Crystal	Space group	Theory	Maximum principal index of refraction at λ = 1550 nm
monoclinic HgMo3Se6	C2/m	r2SCAN+rVV10 with the gap of HSE06, with independent particles	4.03
tetragonal CuGaGeSiP4	I-4	r2SCAN with the gap of HSE06, with independent particles	3.38
cubic TaNS	P2_13	r2SCAN with the gap of HSE06, with independent particles	3.20
monoclinic Ag2Ge2Sb2Se5S	Pc	r2SCAN with the gap of HSE06, with independent particles	3.88
trigonal W4As2Se11	P3	r2SCAN+rVV10 with the gap of HSE06, with independent particles	3.33
monoclinic InSbSe	Pm	r2SCAN+rVV10 with the gap of HSE06, with independent particles	3.04
tetragonal AgCuCdSiSe4	I-4	r2SCAN with the gap of HSE06, with independent particles	2.72
trigonal Hg3W8Se16	P-3m1	r2SCAN+rVV10 with the gap of HSE06, with independent particles	3.55
famatinite Ga3AlAs4	-	r2SCAN+rVV10 with the gap of HSE06, with independent particles	3.19
Ga3Mo4Se10S	P3	r2SCAN+rVV10 with the gap of HSE06, with independent particles	3.46
rhombohedral Cd2Ge2Te3Se	R3m	r2SCAN+rVV10 with the gap of HSE06, with independent particles	4.28
NiAs-type beryllium selenide	-	r2SCAN with the gap of HSE06, with independent particles	3.27